Formula; Space group; Case; Functional; Remark; Calculated electronic band gap [eV]
Rb₂Ca₂SbBi; P4mm; +3% strain along the [100] axis, no transverse cell relaxation; HISS+SOC; -; 1.5
ZrV2NbN4; P4/mmm; -; DFT-HSE06; not the ground state; 0.0
GeBi₂S₄; R3̄m; external pressure of 1.5 GPa; MS-PBEl; -; 0.8
Cd₂Sn₂S₃Se; Cm; keeping the Sn₂Pb₂S₃Se lattice; DFT-r2SCAN; -; 1.0